Calculated properties

| Formula | Case | Functional | Remark | ²⁷Al isotropic hyperfine coupling constant [MHz] | b(²⁷Al) = (A∥ − A_iso)/2 [MHz] |
|---|---|---|---|---|---|
| Al1 N1 | complex formed by an Al monovacancy and Al-site Y (VAl–YAl), charge -1, spin 1, about Cs symmetry, nucleus: Al with 4 N at 1.86 to 1.90 Å, 1.86 Å from the atom with the most spin, mean of 2 alike | DD-PBE0 on HSE06 geometries | the isotropic part lacks core polarization | -13.4 | 0.60 |